Relaxed structures from a DFT study of MoBr4 adsorbed on Mo(110) precovered with 10.7 O per nm²

They can include metastable forms and reference structures, such as a clean host or a free molecule. Learned potentials proposed many of the starting structures, and made any amorphous part.

A slab (Br4Mo65O12), relaxed in rev-vdW-DF2 with the first 32 atoms held:
81
Lattice="10.9074 0 0 -3.6358 10.2836 0 0 0 25" pbc="T T F"
Mo 0 0 6
Mo 2.727 0 6
Mo 5.454 0 6
Mo 8.181 0 6
Mo -0.909 2.571 6
Mo 1.818 2.571 6
Mo 4.545 2.571 6
Mo 7.272 2.571 6
Mo -1.818 5.142 6
Mo 0.909 5.142 6
Mo 3.636 5.142 6
Mo 6.363 5.142 6
Mo -2.727 7.713 6
Mo 0 7.713 6
Mo 2.727 7.713 6
Mo 5.454 7.713 6
Mo 0.909 1.285 8.226
Mo 3.636 1.285 8.226
Mo 6.363 1.285 8.226
Mo 9.089 1.285 8.226
Mo 0 3.856 8.226
Mo 2.727 3.856 8.226
Mo 5.454 3.856 8.226
Mo 8.181 3.856 8.226
Mo -0.909 6.427 8.226
Mo 1.818 6.427 8.226
Mo 4.545 6.427 8.226
Mo 7.272 6.427 8.226
Mo -1.818 8.998 8.226
Mo 0.909 8.998 8.226
Mo 3.636 8.998 8.226
Mo 6.363 8.998 8.226
Mo 0.018 0.015 10.439
Mo 1.834 2.559 10.443
Mo 0.914 5.135 10.45
Mo 3.649 5.104 10.438
Mo 1.837 10.235 10.43
Mo 2.75 0.002 10.455
Mo 4.571 2.538 10.471
Mo 7.29 2.563 10.51
Mo 9.992 2.582 10.48
Mo 6.389 5.12 10.514
Mo 9.084 5.142 10.451
Mo 0.004 7.72 10.468
Mo 2.778 7.677 10.472
Mo 5.499 7.683 10.468
Mo 8.173 7.707 10.505
Mo 4.587 10.258 10.453
Mo 6.417 1.075 12.554
Mo 4.523 6.099 12.645
Mo 0.978 1.314 12.677
Mo 2.785 3.742 12.665
Mo 0.096 3.888 12.681
Mo 8.252 4.037 12.725
Mo 1.876 6.349 12.712
Mo -0.814 6.485 12.653
Mo 3.796 8.793 12.693
Mo 1.041 8.887 12.692
Mo -1.697 9.046 12.71
Mo 6.549 9.219 12.66
Mo 3.727 1.204 12.762
Mo 9.073 1.48 12.867
Mo 5.598 3.666 12.859
Mo 7.044 6.668 12.938
O 5.379 7.66 13.669
O 8.534 5.743 13.766
O 7.764 0.238 13.888
O 2.266 0.38 13.899
O 10.448 0.507 13.904
O 4.042 2.848 13.889
O 1.36 2.938 13.893
O 3.153 5.353 13.896
O 0.443 5.513 13.883
O 2.364 7.939 13.879
O -0.398 8.098 13.893
O 7.795 8.297 13.931
Mo 7.234 2.162 14.719
Br 5.069 0.441 14.921
Br 9.536 3.226 14.981
Br 6.098 4.353 15.424
Br 7.535 1.365 17.077

A slab (Br4Mo65O12), relaxed in rev-vdW-DF2 with the first 32 atoms held:
81
Lattice="10.9074 0 0 -3.6358 10.2836 0 0 0 25" pbc="T T F"
Mo 0 0 6
Mo 2.727 0 6
Mo 5.454 0 6
Mo 8.181 0 6
Mo -0.909 2.571 6
Mo 1.818 2.571 6
Mo 4.545 2.571 6
Mo 7.272 2.571 6
Mo -1.818 5.142 6
Mo 0.909 5.142 6
Mo 3.636 5.142 6
Mo 6.363 5.142 6
Mo -2.727 7.713 6
Mo 0 7.713 6
Mo 2.727 7.713 6
Mo 5.454 7.713 6
Mo 0.909 1.285 8.226
Mo 3.636 1.285 8.226
Mo 6.363 1.285 8.226
Mo 9.089 1.285 8.226
Mo 0 3.856 8.226
Mo 2.727 3.856 8.226
Mo 5.454 3.856 8.226
Mo 8.181 3.856 8.226
Mo -0.909 6.427 8.226
Mo 1.818 6.427 8.226
Mo 4.545 6.427 8.226
Mo 7.272 6.427 8.226
Mo -1.818 8.998 8.226
Mo 0.909 8.998 8.226
Mo 3.636 8.998 8.226
Mo 6.363 8.998 8.226
Mo 1.82 10.255 10.438
Mo 4.575 10.272 10.449
Mo 1.847 2.546 10.46
Mo 4.556 2.545 10.47
Mo -0.901 2.579 10.469
Mo 7.282 2.566 10.481
Mo -1.799 5.123 10.456
Mo 0.934 5.137 10.462
Mo 3.692 5.119 10.484
Mo 6.404 5.1 10.485
Mo -2.714 7.697 10.471
Mo 0.024 7.708 10.476
Mo 2.773 7.692 10.476
Mo 5.469 7.699 10.468
Mo -3.624 10.271 10.458
Mo -0.909 10.275 10.474
Mo 6.391 1.155 12.544
Mo 7.387 6.423 12.626
Mo 0.914 1.239 12.708
Mo 9.094 1.241 12.678
Mo 2.85 3.811 12.673
Mo 0.156 3.852 12.669
Mo -0.768 6.42 12.696
Mo 1.954 6.359 12.713
Mo 0.987 8.895 12.689
Mo 3.697 8.912 12.731
Mo 6.425 8.945 12.698
Mo -1.739 8.958 12.709
Mo 3.699 1.202 12.793
Mo 5.652 3.732 12.837
Mo 8.318 3.908 12.807
Mo 4.712 6.322 12.753
O 1.428 2.881 13.843
O 2.231 0.302 13.892
O 7.714 0.336 13.932
O 10.414 0.331 13.863
O 4.093 2.886 13.864
O 3.277 5.421 13.88
O 0.536 5.484 13.886
O 8.671 5.586 13.869
O 2.3 7.975 13.892
O 5.028 7.955 13.893
O 7.731 8.019 13.859
O -0.409 8.052 13.904
Mo 7.248 2.212 14.736
Br 5.031 0.506 14.972
Br 9.611 3.14 15.062
Br 6.112 4.418 15.407
Br 7.468 1.488 17.132

A slab (Br4Mo65O12), relaxed in rev-vdW-DF2 with the first 32 atoms held:
81
Lattice="10.9074 0 0 -3.6358 10.2836 0 0 0 25" pbc="T T F"
Mo 0 0 6
Mo 2.727 0 6
Mo 5.454 0 6
Mo 8.181 0 6
Mo -0.909 2.571 6
Mo 1.818 2.571 6
Mo 4.545 2.571 6
Mo 7.272 2.571 6
Mo -1.818 5.142 6
Mo 0.909 5.142 6
Mo 3.636 5.142 6
Mo 6.363 5.142 6
Mo -2.727 7.713 6
Mo 0 7.713 6
Mo 2.727 7.713 6
Mo 5.454 7.713 6
Mo 0.909 1.285 8.226
Mo 3.636 1.285 8.226
Mo 6.363 1.285 8.226
Mo 9.089 1.285 8.226
Mo 0 3.856 8.226
Mo 2.727 3.856 8.226
Mo 5.454 3.856 8.226
Mo 8.181 3.856 8.226
Mo -0.909 6.427 8.226
Mo 1.818 6.427 8.226
Mo 4.545 6.427 8.226
Mo 7.272 6.427 8.226
Mo -1.818 8.998 8.226
Mo 0.909 8.998 8.226
Mo 3.636 8.998 8.226
Mo 6.363 8.998 8.226
Mo 4.551 2.5 10.43
Mo 1.817 2.56 10.439
Mo 3.642 5.072 10.441
Mo 6.389 5.109 10.447
Mo -0.891 10.276 10.446
Mo 10.88 0.032 10.509
Mo 7.321 2.537 10.451
Mo -0.904 2.608 10.478
Mo 0.913 5.14 10.456
Mo 9.065 5.167 10.472
Mo 0.011 7.716 10.453
Mo 2.748 7.659 10.452
Mo 5.503 7.677 10.495
Mo 8.164 7.746 10.524
Mo 1.863 10.23 10.48
Mo 4.591 10.257 10.465
Mo 6.551 1.058 12.607
Mo 5.501 3.495 12.629
Mo 4.6 6.042 12.644
Mo 3.745 8.599 12.629
Mo 3.775 1.165 12.731
Mo 1.005 1.365 12.666
Mo 2.809 3.739 12.712
Mo 0.079 3.959 12.664
Mo 8.018 4.144 12.748
Mo 1.913 6.319 12.707
Mo -0.851 6.481 12.669
Mo 0.99 8.911 12.74
Mo -1.743 9.093 12.662
Mo 9.214 1.658 12.817
Mo 7.102 6.776 12.946
Mo 6.239 9.412 12.921
O 8.133 0.032 13.628
O 6.205 5.076 13.723
O 5.336 7.656 13.745
O 8.582 5.813 13.846
O 5.182 0.259 13.861
O 4.179 2.796 13.91
O 1.313 3.013 13.947
O 3.192 5.336 13.923
O 0.412 5.529 13.884
O 2.31 7.928 13.906
O -0.482 8.101 13.872
O 7.685 8.444 13.869
Br 2.22 0.51 14.967
Mo -0.09 1.937 15.008
Br 8.369 2.83 15.092
Br 6.323 10.277 16.213
Br 0.394 3.643 16.734

A slab (Br4Mo65O12), relaxed in rev-vdW-DF2 with the first 32 atoms held:
81
Lattice="10.9074 0 0 -3.6358 10.2836 0 0 0 25" pbc="T T F"
Mo 0 0 6
Mo 2.727 0 6
Mo 5.454 0 6
Mo 8.181 0 6
Mo -0.909 2.571 6
Mo 1.818 2.571 6
Mo 4.545 2.571 6
Mo 7.272 2.571 6
Mo -1.818 5.142 6
Mo 0.909 5.142 6
Mo 3.636 5.142 6
Mo 6.363 5.142 6
Mo -2.727 7.713 6
Mo 0 7.713 6
Mo 2.727 7.713 6
Mo 5.454 7.713 6
Mo 0.909 1.285 8.226
Mo 3.636 1.285 8.226
Mo 6.363 1.285 8.226
Mo 9.089 1.285 8.226
Mo 0 3.856 8.226
Mo 2.727 3.856 8.226
Mo 5.454 3.856 8.226
Mo 8.181 3.856 8.226
Mo -0.909 6.427 8.226
Mo 1.818 6.427 8.226
Mo 4.545 6.427 8.226
Mo 7.272 6.427 8.226
Mo -1.818 8.998 8.226
Mo 0.909 8.998 8.226
Mo 3.636 8.998 8.226
Mo 6.363 8.998 8.226
Mo 2.704 0.014 10.44
Mo 5.428 0.028 10.421
Mo 4.519 2.588 10.442
Mo -0.015 7.73 10.442
Mo 2.722 7.704 10.419
Mo 8.17 0.027 10.499
Mo 10.851 0.024 10.499
Mo 1.809 2.582 10.458
Mo 7.27 2.576 10.486
Mo 9.992 2.579 10.483
Mo 0.909 5.149 10.468
Mo 3.638 5.141 10.472
Mo 6.324 5.159 10.49
Mo 9.068 5.152 10.471
Mo 5.41 7.732 10.505
Mo 8.138 7.736 10.458
Mo 6.32 1.285 12.595
Mo 1.701 6.399 12.617
Mo 0.803 8.946 12.624
Mo 3.403 9.017 12.577
Mo 3.586 1.262 12.685
Mo 0.869 1.365 12.689
Mo -0.06 3.938 12.702
Mo 2.706 3.873 12.715
Mo 5.406 3.9 12.707
Mo 8.125 3.995 12.711
Mo -1.009 6.484 12.697
Mo 7.178 6.59 12.7
Mo -1.933 9.05 12.674
Mo 4.444 6.551 12.833
Mo 9.044 1.51 12.943
Mo 6.24 9.169 12.86
O 6.785 4.932 13.839
O 0.436 7.354 13.842
O -0.444 9.877 13.838
O 2.271 2.216 13.857
O -0.32 2.344 13.941
O 1.38 4.828 13.874
O 4.085 4.849 13.89
O -1.375 4.886 13.901
O -2.304 7.422 13.885
O 5.925 7.492 13.937
O -3.114 10.022 13.9
O 5.487 10.245 14.445
Mo 7.309 0.076 14.818
Br 5.028 2.051 14.754
Br 3.285 7.728 14.977
Br 8.133 2.546 15.289
Br 2.699 10.223 17.106

A slab (Br4Mo65O12), relaxed in rev-vdW-DF2 with the first 32 atoms held:
81
Lattice="10.9074 0 0 -3.6358 10.2836 0 0 0 25" pbc="T T F"
Mo 0 0 6
Mo 2.727 0 6
Mo 5.454 0 6
Mo 8.181 0 6
Mo -0.909 2.571 6
Mo 1.818 2.571 6
Mo 4.545 2.571 6
Mo 7.272 2.571 6
Mo -1.818 5.142 6
Mo 0.909 5.142 6
Mo 3.636 5.142 6
Mo 6.363 5.142 6
Mo -2.727 7.713 6
Mo 0 7.713 6
Mo 2.727 7.713 6
Mo 5.454 7.713 6
Mo 0.909 1.285 8.226
Mo 3.636 1.285 8.226
Mo 6.363 1.285 8.226
Mo 9.089 1.285 8.226
Mo 0 3.856 8.226
Mo 2.727 3.856 8.226
Mo 5.454 3.856 8.226
Mo 8.181 3.856 8.226
Mo -0.909 6.427 8.226
Mo 1.818 6.427 8.226
Mo 4.545 6.427 8.226
Mo 7.272 6.427 8.226
Mo -1.818 8.998 8.226
Mo 0.909 8.998 8.226
Mo 3.636 8.998 8.226
Mo 6.363 8.998 8.226
Mo 9.977 2.562 10.445
Mo 9.043 5.148 10.413
Mo 0.875 5.157 10.409
Mo 6.335 5.153 10.449
Mo -0.029 7.713 10.428
Mo 5.516 7.678 10.382
Mo 0.005 0.023 10.528
Mo 5.442 0.035 10.488
Mo 8.206 0.01 10.547
Mo 1.83 2.567 10.481
Mo 4.534 2.593 10.451
Mo 7.284 2.569 10.466
Mo 3.586 5.137 10.463
Mo -2.734 7.732 10.474
Mo 2.63 7.739 10.453
Mo -0.907 10.274 10.523
O 4.139 8.359 11.725
Mo -0.069 3.906 12.507
Mo 4.194 6.436 12.611
Mo 1.466 6.47 12.64
Mo 7.09 6.503 12.629
Mo 6.424 1.308 12.723
Mo 3.705 1.44 12.674
Mo 5.36 3.946 12.664
Mo 8.085 3.889 12.673
Mo -1.205 6.311 12.713
Mo 9.14 1.378 12.831
Mo 0.951 1.489 12.778
Mo 2.603 3.979 12.826
Mo -1.362 8.985 12.831
Mo 6.764 9.215 12.851
Mo 1.465 9.132 12.96
O 0.031 7.691 13.646
Mo 4.164 9.19 13.558
O 5.674 7.657 13.692
O 6.745 4.898 13.798
O 2.768 7.681 13.771
O 2.417 2.293 13.933
O 5.124 2.318 13.85
O 4.098 4.936 13.893
O -2.669 10.024 13.883
O 0.01 10.118 13.875
O 2.659 10.217 14.269
O 5.647 10.239 14.294
Mo -0.851 3.811 14.791
Br 7.909 2.475 14.984
Br 1.454 5.07 15.03
Br -1.887 6.052 15.396
Br 0.218 2.064 16.165

A slab (Br4Mo65O12), relaxed in rev-vdW-DF2 with the first 32 atoms held:
81
Lattice="10.9074 0 0 -3.6358 10.2836 0 0 0 25" pbc="T T F"
Mo 0 0 6
Mo 2.727 0 6
Mo 5.454 0 6
Mo 8.181 0 6
Mo -0.909 2.571 6
Mo 1.818 2.571 6
Mo 4.545 2.571 6
Mo 7.272 2.571 6
Mo -1.818 5.142 6
Mo 0.909 5.142 6
Mo 3.636 5.142 6
Mo 6.363 5.142 6
Mo -2.727 7.713 6
Mo 0 7.713 6
Mo 2.727 7.713 6
Mo 5.454 7.713 6
Mo 0.909 1.285 8.226
Mo 3.636 1.285 8.226
Mo 6.363 1.285 8.226
Mo 9.089 1.285 8.226
Mo 0 3.856 8.226
Mo 2.727 3.856 8.226
Mo 5.454 3.856 8.226
Mo 8.181 3.856 8.226
Mo -0.909 6.427 8.226
Mo 1.818 6.427 8.226
Mo 4.545 6.427 8.226
Mo 7.272 6.427 8.226
Mo -1.818 8.998 8.226
Mo 0.909 8.998 8.226
Mo 3.636 8.998 8.226
Mo 6.363 8.998 8.226
Mo 8.171 0.02 10.445
Mo 9.976 2.585 10.439
Mo 0.882 5.133 10.407
Mo 2.727 7.73 10.448
Mo -0.004 0.008 10.464
Mo 2.715 0.007 10.457
Mo 5.453 0.005 10.476
Mo 1.812 2.564 10.46
Mo 4.523 2.594 10.466
Mo 7.227 2.608 10.471
Mo 3.615 5.162 10.493
Mo 6.309 5.187 10.521
Mo 9.048 5.182 10.482
Mo -0.009 7.727 10.462
Mo 5.418 7.74 10.507
Mo 8.154 7.729 10.482
Mo 6.293 1.458 12.648
Mo 1.695 6.32 12.572
Mo 0.851 8.924 12.644
Mo 0.833 1.329 12.706
Mo 3.608 1.251 12.72
Mo 9.018 1.413 12.665
Mo 2.567 3.81 12.663
Mo -0.149 3.863 12.668
Mo 8.044 3.963 12.711
Mo -1.018 6.453 12.689
Mo -1.862 9.023 12.721
Mo 6.311 9.121 12.709
Mo 5.302 3.993 12.796
Mo 7.171 6.536 12.833
Mo 4.361 6.689 12.845
Mo 3.601 9.174 12.8
O 1.234 4.742 13.826
O 2.255 2.19 13.881
O -0.483 2.267 13.894
O 4.977 2.284 13.881
O 7.702 2.335 13.863
O -1.433 4.821 13.869
O 6.762 4.851 13.937
O -2.226 7.392 13.934
O -0.415 9.899 13.872
O -3.162 9.994 13.888
O 5.052 10.117 13.876
O 0.79 7.402 14.103
Mo 2.666 7.564 14.722
Br 3.859 4.912 14.881
Br 5.925 7.538 14.904
Br 2.434 10.066 15.138
Br 3.095 7.325 17.151

A slab (Mo64O12), relaxed in rev-vdW-DF2 with the first 32 atoms held:
76
Lattice="10.9074 0 0 -3.6358 10.2836 0 0 0 25" pbc="T T F"
Mo 0 0 6
Mo 2.727 0 6
Mo 5.454 0 6
Mo 8.181 0 6
Mo -0.909 2.571 6
Mo 1.818 2.571 6
Mo 4.545 2.571 6
Mo 7.272 2.571 6
Mo -1.818 5.142 6
Mo 0.909 5.142 6
Mo 3.636 5.142 6
Mo 6.363 5.142 6
Mo -2.727 7.713 6
Mo 0 7.713 6
Mo 2.727 7.713 6
Mo 5.454 7.713 6
Mo 0.909 1.285 8.226
Mo 3.636 1.285 8.226
Mo 6.363 1.285 8.226
Mo 9.089 1.285 8.226
Mo 0 3.856 8.226
Mo 2.727 3.856 8.226
Mo 5.454 3.856 8.226
Mo 8.181 3.856 8.226
Mo -0.909 6.427 8.226
Mo 1.818 6.427 8.226
Mo 4.545 6.427 8.226
Mo 7.272 6.427 8.226
Mo -1.818 8.998 8.226
Mo 0.909 8.998 8.226
Mo 3.636 8.998 8.226
Mo 6.363 8.998 8.226
Mo 5.432 0.008 10.446
Mo 2.7 7.729 10.403
Mo 2.718 0.008 10.47
Mo 8.148 0.001 10.467
Mo 10.885 0.013 10.482
Mo 1.8 2.577 10.48
Mo 4.534 2.57 10.455
Mo 7.228 2.588 10.494
Mo 9.961 2.597 10.493
Mo 0.896 5.161 10.486
Mo 3.637 5.15 10.453
Mo 6.332 5.16 10.466
Mo 9.057 5.173 10.491
Mo -0.001 7.732 10.486
Mo 5.426 7.715 10.461
Mo 8.173 7.727 10.469
Mo 2.648 3.797 12.639
Mo 4.457 6.506 12.573
Mo 3.622 9.058 12.643
Mo 6.327 9.123 12.648
Mo 3.613 1.216 12.734
Mo 0.838 1.337 12.743
Mo 6.306 1.36 12.655
Mo 9.014 1.425 12.722
Mo -0.134 3.898 12.74
Mo 8.072 3.999 12.737
Mo 1.808 6.373 12.668
Mo -1.01 6.471 12.718
Mo 7.183 6.628 12.746
Mo 0.93 8.941 12.681
Mo -1.867 9.058 12.721
Mo 5.239 3.875 12.78
O 5.863 5.492 13.798
O 4.943 10.007 13.836
O 2.291 2.213 13.884
O -0.478 2.269 13.939
O 4.99 2.252 13.897
O 7.646 2.362 13.862
O -1.452 4.839 13.93
O 1.384 4.75 13.85
O 0.518 7.314 13.856
O -2.332 7.414 13.923
O -0.372 9.867 13.904
O -3.21 9.96 13.894
